DFT results

monoclinic cesium cadmium tin telluride (Cs<sub>2</sub>Cd<sub>2</sub>SnTe<sub>4</sub>) in #12, (010) surface plane, 7.0 Å film; DFT (r2SCAN); conduction band minimum below the vacuum level 2.1 eV
orthorhombic ordered Cd<sub>0.2</sub>Zn<sub>0.8</sub>S(100) slab in #44, 3.8 Å film; DFT-PBEsol; conduction band minimum below the vacuum level 3.4 eV